1. Si(100)-(2×1):H,NH2 with one of each on every dimer and all NH2 along the same edge of the row, Zr atom (bonded to 4 N, and to N of the surface) of intact adsorbed Zr(NMe2)4, 0.85 nm⁻² coverage: HSE06 ΔSCF on r²SCAN+rVV10 geometries (remark: not checked against measurements; less sure for a transition metal in a compound) core-level Zr 3d5/2 binding-energy shift (relative to Zr bonded to 4 N in gaseous Zr(NMe2)4) -1.00 eV